Simulation summary

1. MgPdZr (P31m, trigonal), neutral Mg$_{Pd}$ (6-fold site), 27-atom cell, from the pure elements: r2SCAN+D3(BJ)+SOC (remark: doubtful: it includes the strain energy of another functional's geometry) formation energy 2.33 eV
2. CdS$_3$Zn$_2$ (Imm2, orthorhombic), neutral Zn$_{Cd}$, 30-atom cell, from the pure elements: DFT-PBEsol formation energy -0.31 eV
3. CdIn$_4$O$_8$Zn (R3m, rhombohedral), neutral V$_{In}$ (6-fold site), 28-atom cell, from the pure elements: hybrid DFT (HSE06) (remark: doubtful: it includes the strain energy of another functional's geometry) formation energy 9.11 eV
4. S$_4$Se$_4$VW$_3$ (P3m1, trigonal), neutral v$_{Se}$ (site 3 of 4), 36-atom cell, from the pure elements: r2SCAN+D3(BJ) formation energy 2.92 eV
5. C$_3$GeSi$_4$ (Pmc2$_1$, orthorhombic), neutral V$_{Ge}$, 32-atom cell, from the pure elements: LDA+SOC (remark: doubtful: it includes the strain energy of another functional's geometry) formation energy 2.84 eV
6. Se$_2$Te$_4$Zr$_3$ (P$\bar{3}$m1, trigonal), neutral V$_{Se}$, 36-atom cell, from the pure elements: HSE06+D3(BJ) (remark: doubtful: it includes the strain energy of another functional's geometry) formation energy 4.07 eV
7. Co$_2$FeMn (I$\bar{4}$m2, tetragonal), neutral Fe$_{Mn}$, 32-atom cell, from the pure elements: MACE-MPA-0 (machine-learned potential) formation energy 0.09 eV
8. Pd$_4$S$_3$Te$_5$ (P3m1, trigonal), neutral V$_{Pd}$ (site 4 of 4), 36-atom cell, from the pure elements: rVV10 formation energy 0.96 eV
9. IrCo2Ni2Al5 (P4mm), neutral Ir-on-Ni antisite (next to 8 Al, 1 Co, 1 Ir and 4 Ni), 40-atom cell, from the pure elements: PET-OMat-S (machine-learned potential) formation energy -0.51 eV
10. F$_6$Hg$_2$OZn$_2$ (Fd$\bar{3}$m, cubic), neutral O$_{i}$, 44-atom cell, from the pure elements: PBEsol+D3 (remark: doubtful: it includes the strain energy of another functional's geometry) formation energy 0.84 eV
11. Ag$_2$Al (P$\bar{6}$2m, hexagonal), neutral V$_{Al}$ (site 2 of 2), 27-atom cell, Al-rich: DFT-PBEsol (remark: doubtful) formation energy 0.49 eV
12. Pb$_4$Se$_3$Te (I4/mmm, tetragonal), neutral H$_{i}$, 40-atom cell, from the pure elements: r2SCAN+SOC (remark: doubtful: it includes the strain energy of another functional's geometry) formation energy 0.59 eV
13. BeCdSe$_2$ (I$\bar{4}$2d, tetragonal), neutral V$_{Be}$, 32-atom cell, from the pure elements: DFT-PBEsol (remark: doubtful) formation energy 3.46 eV
14. InMg$_5$Rh$_4$ (P4/mmm, tetragonal), neutral V$_{In}$, 40-atom cell, from the pure elements: DFT-PBEsol formation energy 0.93 eV
15. N$_4$Ti$_2$VZr (F222, orthorhombic), neutral v$_{Ti}$ (site 2 of 2), 32-atom cell, from the pure elements: MS-PBEl (remark: doubtful: it includes the strain energy of another functional's geometry) formation energy 2.61 eV
16. In$_2$NiRh$_4$Zn (P4/mmm, tetragonal), neutral V$_{In}$ (site 1 of 2), 32-atom cell, from the pure elements: DFT (r2SCAN) formation energy 3.35 eV
17. CaPd2O4 (I41/a), neutral Ca vacancy, 28-atom cell, from the pure elements: DFT-PBEsol (remark: doubtful: it relaxed to a cell whose proportions differ from the given one's by over 8%) formation energy 9.02 eV
18. F$_6$Na$_2$Rh (P$\bar{3}$1m, trigonal), neutral Na$_{i}$, 27-atom cell, from the pure elements: DFT (r2SCAN) (remark: doubtful) formation energy -4.19 eV
19. Y2ScGaN (P4/mmm), neutral Ga vacancy, 30-atom cell, from the pure elements: DFT-PBEsol formation energy 3.50 eV
20. ZrSnS3Se (Pmn21), neutral Sn interstitial, 24-atom cell, from the pure elements: r2SCAN+D3(BJ) (remark: doubtful: the cells may differ in a second way, such as a distortion that only some of them made, so their differences needn't come from the stated change) formation energy -0.32 eV
21. Au$_2$CuMg$_3$Y$_3$ (P31m, trigonal), neutral Mg$_{Y}$, 27-atom cell, from the pure elements: DFT (r2SCAN) formation energy 0.87 eV
22. PdScY (P31m, trigonal), neutral V$_{Pd}$ (9-fold site), 27-atom cell, from the pure elements: DFT (r2SCAN) formation energy 3.34 eV
23. N$_4$TiZr$_3$ (I4/mmm, tetragonal), neutral V$_{Zr}$ (site 1 of 2), 32-atom cell, from the pure elements: MACE-MPA-0 (machine-learned potential) formation energy 3.20 eV
24. hexagonal trilithium antimonide, neutral V$_{Li}$ (11-fold site), under +2.4% of biaxial strain in the (0001) plane, 24-atom cell, Sb-rich: PET-OMat-S+D3(BJ) (machine-learned potential) formation energy 0.84 eV
25. CCrN$_4$Ti$_4$ (C2/m, monoclinic), neutral V$_{Ti}$ (next to 2 C and 4 N), 30-atom cell, from the pure elements: DFT-PBEsol (remark: not the ground state) formation energy 4.65 eV
26. rhodium triphosphide (RhP$_3$) (Im$\bar{3}$, cubic), neutral V$_{P}$, 32-atom cell, Rh-rich: DFT-PBEsol formation energy 2.71 eV
27. NiO$_6$OsTl$_2$ (Fm$\bar{3}$m, cubic), neutral V$_{Ni}$, 40-atom cell, from the pure elements: SOGGA (remark: not the ground state; doubtful: it includes the strain energy of another functional's geometry) formation energy 0.66 eV
28. Co$_2$Ga$_4$Hf$_3$ (P3, trigonal), neutral V$_{Co}$ (next to 6 Ga and 3 Hf), 27-atom cell, from the pure elements: BEEF-vdW (remark: doubtful: it includes the strain energy of another functional's geometry) formation energy 1.43 eV
29. Hf$_9$O$_3$Re$_4$ (P6$_3$/mmc, hexagonal), neutral Re$_{i}$, 32-atom cell, from the pure elements: DFT-PBEsol formation energy 1.12 eV
30. AuBa$_2$Si (R3m, rhombohedral), neutral V$_{Ba}$ (site 2 of 2), 28-atom cell, from the pure elements: DFT (r2SCAN) formation energy 2.15 eV
31. As$_2$La$_6$S$_3$Se (C2/m, monoclinic), neutral V$_{S}$ (site 1 of 2), 36-atom cell, from the pure elements: DFT (LDA) (remark: doubtful: it includes the strain energy of another functional's geometry) formation energy 5.16 eV
32. AlAsIn$_2$P$_2$ (Cm, monoclinic), neutral O$_{i}$, 36-atom cell, from the pure elements: hybrid DFT (HSE06) formation energy -2.20 eV